In2AlBAs4 (Amm2), under biaxial strain of +0.75% in the (001) plane by r²SCAN0 -> volume per atom 22.8 A^3/atom
Mg3ZnSe4 (R-3m) by DFT (PBEsol) -> Debye temperature (elastic) 358.3 K
WRuIr2 (Ama2) by DFT (r2SCAN) -> a-axis length 4.374 Å, lattice constant b 9.493 Å, cell parameter along the c axis 5.502 Å, density 19.46 g cm⁻³, mean nearest-neighbour (NN) spacing 2.694 Å
Ti2HfMoC4 (P2/m) by PBEsol+DMFT -> calculated bandgap 0.00 eV
KTlCu2Br3Cl (P1) by hybrid DFT (HSE06) -> harmonic average of the effective mass of holes over crystal directions 1.460 m_0, ω_max(Γ) of the simulation cell 359.4 1/cm
Nb2Ni4Al3Ge3 (I4/mmm), pressure: 20 GPa by HISS -> calculated bandgap 0.00 eV
HgTl2PbBr4 (C2/m) by DFT (PBEsol) -> volume per atom 32.4 A^3/atom
Ba3Zn2As4 (C2/m) by MACE-MPA-0 (machine-learned potential) (remark: without LO-TO splitting) -> top zone-centre optical mode 205 1/cm